Co2PbGe2 (space group P-3m1, trigonal) by HISS => calculated bandgap 0.0 eV
RbBiTe2 (space group R-3m, rhombohedral) by vdW-DF2 => lowest zone-center optical phonon frequency (negative if imaginary) 44.19 cm-1
Al3BP3As (space group Pmm2, orthorhombic) by GFN1-xTB (tight binding) => average volume per atom 19 A^3/atom
NbRuNiAl (space group I-4m2, tetragonal), 2 GPa by hybrid DFT (HSE06) (remark: without LO-TO splitting) => highest phonon wavenumber at q = 0 (without LO–TO splitting) 347 cm-1
Ba3PdO4 (space group I4/mmm, tetragonal) by DFT (PBEsol) => elastic stiffness c33 113.8 GPa, elastic stiffness c44 11.17 GPa, Poisson's ratio (Hill) 0.337
CuPd2Sn (space group P4/mmm, tetragonal) by mBEEF => average DOS within approximately ±0.4 eV of the Fermi level 0.366 states/eV per atom
Ag2MgZnAs2 (space group P-4m2, tetragonal) by HSE12s (remark: without LO-TO splitting) => highest phonon wavenumber at q = 0 (without LO–TO splitting) 237 cm-1
TaTi4C5 (space group I4/m, tetragonal) by PBEsol+DMFT => maximum PM-phase persistent d-shell moment 0.000 μ_B, largest instantaneous d-shell moment m_inst 1.490 μ_B, quasiparticle mass renormalization 1.044